We ran DFT (r2SCAN) on Zr4Mo2Ga3C3 (C2/c, #15) and found that its mean Bader atomic volume of zirconium is 13.5 Å3, its mean Bader atomic volume of molybdenum is 15.1 Å3, its mean Bader atomic volume of gallium is 20.8 Å3 and its mean Bader atomic volume of carbon is 12.2 Å3.
We ran DFT (r2SCAN) on Ti4MoAu3 (P4/mmm, #123) and found that its Mo-site V_zz is 11.6 ×10²¹ V/m², its EFG asymmetry parameter η at the Mo site is 0.00, its magnitude of the Mo quadrupole coupling constant is 6.16 MHz and its frequency of the uppermost Mo NQR line is 1.85 MHz.
When MnSb2F12 (P-1, #2) is calculated with r2SCAN+U+rVV10, the C45 is 0.8 GPa, the C46 is 1.1 GPa and the C56 is -5.0 GPa.
We ran DFT (r2SCAN) on Sr2Cu5Zn4 (Fmmm, #69) and found that its worst-axis ρ_0λ is 19.6 ×10⁻¹⁶ Ω m².
We ran r2SCAN+U on Ba3CaFe2O9 (P6_3/mmc, #194) and found that its energy separation to the next valence band of the same spin is 0.00 eV.
When ZrTaAu (P4/nmm, #129) is calculated with DFT (r2SCAN), the Zr-site V_zz is -0.70 ×10²¹ V/m², the EFG asymmetry parameter η at the Zr site is 0.00, the magnitude of the Zr quadrupole coupling constant is 2.98 MHz, the frequency of the uppermost Zr NQR line is 0.893 MHz, the Ta-site V_zz is 17.8 ×10²¹ V/m² and the EFG asymmetry parameter η at the Ta site is 0.00.
We ran DFT (r2SCAN) on CuGa2GeO6 (P1, #1) and found that its average electron effective mass is 4.00 m0.
When CrSbI6 (C2) is calculated with r2SCAN+U+rVV10, the average electron effective mass is 1.90 m0.